Simulation summary

compound & symmetry & system & functional & remark & valence band maximum below the vacuum level [eV] \\
\hline
rhombohedral Ga₄AlP₃As₂ & R3m & (112̄0) surface, film thickness 3.9 Å & DFT-LDA & - & 5.72 \\
PbZnSeTe & P3m1 & sheet, 1 layer & r2SCAN+rVV10 & doubtful & 5.88 \\
orthorhombic SrO₄Cl₂ & Ccce & 2D slab, 2-layer stack & r2SCAN+D3(BJ) & - & 4.88 \\
trigonal InGa₂AlP₄ & P3m1 & (112̄0) surface, film thickness 7.8 Å & BLYP+D3(BJ) & - & 5.13 \\
cubic Cs₃IrH₆ & Fm3̄m & (110) surface, film thickness 6.3 Å & DFT (PBEsol) & - & 2.83 \\
orthorhombic BiAlO₃ & Pcca & (001) surface, film thickness 14.7 Å & DFT-LDA & - & 5.81 \\
CuBiS2 & R-3m & (11-20) surface, 8.3 Å film & DFT (PBEsol) & - & 5.03 \\
monoclinic Cd₂Hg₂ZnS₅ & Cm & (010) surface, film thickness 8.1 Å & HSE12s & - & 6.50 \\
monoclinic MgCd₂O₃ & Cc & (010) surface, film thickness 15.6 Å & DFT (PBEsol) & - & 5.68 \\
Cs2CuBrCl6 & I4/mmm & (100) surface, 15.0 Å film & DFT-LDA & - & 6.72 \\
rhombohedral InBiTe₂ & R3m & (112̄0) surface, film thickness 11.0 Å & r2SCAN meta-GGA & - & 4.49 \\
triclinic CdHg₂SeO₆ & P1̄ & (100) surface, film thickness 11.9 Å & DFT (PBEsol) & - & 6.93 \\
orthorhombic Li₂ZnGeO₄ (lithium zinc orthogermanate) & Pmn2₁ & (010) surface, film thickness 11.0 Å & HSE06 hybrid DFT & - & 7.29 \\
orthorhombic Cd₅Se₂Te₃ & Imm2 & (100) surface, film thickness 6.7 Å & HSE06 hybrid DFT & - & 5.89 \\
GeAs₂ (germanium diarsenide) & - & neutral antisite Ge on the As sublattice (Ge_As) (site 4 of 4) in a sheet, 48-atom supercell & HSE06 hybrid DFT & - & 5.34 \\
LiInSi2O6 & C2/c & (001) surface, 5.1 Å film & HSE06 hybrid DFT & - & 7.03 \\
trigonal NaLiBe₂As₂ & P3̄m1 & (112̄0) surface, film thickness 9.5 Å & TASK & - & 4.48 \\
orthorhombic CoPSe (cobalt phosphoselenide) & Pca2₁ & (100) surface, film thickness 11.0 Å & TM & - & 5.10 \\
LaBiO4 & C2/c & (001) surface, 4.1 Å film & DFT-LDA & - & 6.08 \\
orthorhombic MgZnS₂ & Pnma & (001) surface, film thickness 20.6 Å & PBEsol+D3(BJ) & - & 5.71 \\
HfS2 & R-3m & sheet, 4 layers & DFT-LDA & - & 6.50 \\
In2Ga3As2Sb3 & Imm2 & (100) surface, 8.6 Å film & vdW-DF-cx & - & 4.50 \\
Ge₄SeSTe₂ & - & 2D slab & r2SCAN meta-GGA & doubtful & 4.21 \\
monoclinic InGa₃N₂Sb₂ & Cm & (010) surface, film thickness 5.7 Å & r2SCAN+SOC & - & 5.07 \\
trigonal Cd₂Hg₂SSe₃ & P3m1 & (112̄0) surface, film thickness 8.6 Å & HSE06 hybrid DFT & - & 6.28 \\
SnGeSTe & Pm & sheet, 2 layers & HSE06 hybrid DFT & doubtful & 5.12 \\
tetragonal Cs₅AgBr₄ & I4/mmm & (110) surface, film thickness 14.5 Å & DFT (PBEsol) & - & 3.64 \\
trigonal BeZnTe₂ & P3m1 & (112̄0) surface, film thickness 8.2 Å & HLE17 & - & 6.75 \\
tetragonal Cd₂ZnSeTe₂ & I4̄m2 & (100) surface, film thickness 6.6 Å & r2SCAN meta-GGA & - & 5.48 \\
rhombohedral BaSrBiAt & R3m & (112̄0) surface, film thickness 10.0 Å & r2SCAN meta-GGA & - & 3.55 \\
orthorhombic LuScO₃ (lutetium scandium oxide) & Pnma & (100) surface, film thickness 8.4 Å & HSE06 hybrid DFT & - & 6.75 \\
ZnWO4 & P21/c & (010) surface, 7.0 Å film & WC & - & 7.14 \\